1. magnesium hafnate (MgHfO$_{3}$) (R3c, no. 161): DFT-r2SCAN ρ$_{calc}$ 7.33 g/cm3, energy relative to the most stable decomposition products 32 meV/atom, E$_{coh}$ per atom 6.76 eV atom⁻¹